Simulation summary

* Al<sub>2</sub>Mo<sub>2</sub>C (P6<sub>3</sub>/mmc, no. 194), in the unit cell of Mo<sub>2</sub>Ga<sub>2</sub>C: r²SCAN density of states within about 0.2 eV of the Fermi energy 0.387 states/eV per atom
* CuNi<sub>2</sub>Ir<sub>3</sub> (P3m1, no. 156): r²SCAN density of states within about 0.2 eV of the Fermi energy 1.258 states/eV per atom